DFT results

formula & case & functional & remark & result \\
\hline
α-cristobalite SiO2(101) with 4.9 single silanols per nm² & reaction O-H* + GeCl4 → O-GeCl3* + HCl (first ligand exchange), 1.63 nm² cell & transition-state theory on rev-vdW-DF2//r2SCAN+rVV10 & r2SCAN+rVV10 missed its lab check on barriers; a higher saddle may lie on the way & base-10 log of the elementary-step rate constant, in s⁻¹, from the adsorbed initial state at 300 °C 4.8; base-10 log of the elementary-step rate constant, in s⁻¹, from the adsorbed initial state at 400 °C 5.8 \\
otherwise clean Si(111)-2×2 with adatoms & reaction H* + H* → H2(g) (recombinative desorption) at an adatom and the nearest rest atom (Si-H and Ge-H), 1.54 nm² cell & transition-state theory on r2SCAN+rVV10 & this method missed its lab check on barriers & log10 k (k in s⁻¹) at 400 °C -1.4; log10 k (k in s⁻¹) at 600 °C 2.1; log10 k (k in s⁻¹) at 800 °C 4.2; log10 k (k in s⁻¹) at 1000 °C 5.7 \\
β-Si$_3$N$_4$(0001) terminated with 6.0 NH$_2$ and 6.0 NH groups per nm² & reaction N-Hf(NMe2)3* + NH3 + NH3 → N-Hf(NH2)(NMe2)2* + HNMe2 + NH3 (co-reactant's ligand exchange; following N-H* + Hf(NMe2)4 → N-Hf(NMe2)3* + HNMe2; the grafted Hf is bonded to one NH and one NH2 of the surface), A = 1.50 nm² per surface cell & transition-state theory on r2SCAN+rVV10 & this method missed its lab check on barriers; the products lie above the transition state & log10[k(100 °C)/s⁻¹], starting from the adsorbed state -0.4; log10[k(200 °C)/s⁻¹], starting from the adsorbed state 2.1; log10[k(300 °C)/s⁻¹], starting from the adsorbed state 3.8; log10[k(400 °C)/s⁻¹], starting from the adsorbed state 4.9 \\
clean (10$\bar{1}$0) surface of AlN & reaction NH3(g) → NH2* + H* (dissociative adsorption; NH2 goes to the Al atom and H to the N atom) at two bonded surface atoms (bare Al and bare N), A = 1.23 nm² per surface cell & transition-state theory on HSE06-D3(BJ)//r2SCAN+rVV10 & r2SCAN+rVV10 missed its lab check on barriers & log10[k(1100 °C)/s⁻¹], starting from the adsorbed state 11.0; log10[k(1350 °C)/s⁻¹], starting from the adsorbed state 11.4; log10[k(1600 °C)/s⁻¹], starting from the adsorbed state 11.7 \\
W(110) with 0.9×10¹⁴ cm⁻² Cl adsorbed on the terrace & etch step *WCl + *Cl → WCl2(g) (the W is an adatom, and takes Cl from the terrace), surface area of 1.13 nm² per cell & transition-state theory on rev-vdW-DF2//r2SCAN+rVV10 & not checked against measurements; a higher saddle may lie on the way; the products lie above the transition state & log10 k for crossing the barrier at 25 °C (k in s⁻¹) 1.4; log10 k for crossing the barrier at 250 °C (k in s⁻¹) 6.2; log10 k for crossing the barrier at 600 °C (k in s⁻¹) 8.7 \\
Si(100)-(2×1) with each dimer carrying OH on one atom and H on the other, OH always on the same side of the row & reaction O-H* + GaMe3 → O-GaMe2* + CH4 (first ligand exchange), A = 1.18 nm² per surface cell & transition-state theory on rev-vdW-DF2//r2SCAN+rVV10 & r2SCAN+rVV10 missed its lab check on barriers & log10[k(300 °C)/s⁻¹], starting from the adsorbed state 7.0; log10[k(400 °C)/s⁻¹], starting from the adsorbed state 7.9 \\
pristine amorphous HfO$_2$ surface & ligand transfer O* + Hacnac → O-H* + acnac* (acnac = 4-iminopent-2-en-2-olate), which hands acnac to a top Hf atom (originally bonded to 5 O), surface area of 1.19 nm² per cell & transition-state theory on rev-vdW-DF2//r2SCAN+rVV10 & not checked against measurements; one patch of a glass that a learned potential made & log10 of the kinetic constant in s⁻¹ for the adsorbed molecule passing over the barrier at 150 °C 9.2; log10 of the kinetic constant in s⁻¹ for the adsorbed molecule passing over the barrier at 250 °C 9.8; log10 of the kinetic constant in s⁻¹ for the adsorbed molecule passing over the barrier at 350 °C 10.3 \\
Nb(110) with 0.8 Cl per nm² on its terrace & etch step *NbOCl + *Cl → NbOCl2(g) (the Nb is an adatom, and takes Cl from the terrace), 1.23 nm² cell & transition-state theory on rev-vdW-DF2//r2SCAN+rVV10 & not checked against measurements; the products lie above the transition state; the saddle may be that of another motion & log10 k for crossing the barrier at 25 °C (k in s⁻¹) 4.9; log10 k for crossing the barrier at 250 °C (k in s⁻¹) 8.2; log10 k for crossing the barrier at 600 °C (k in s⁻¹) 9.9 \\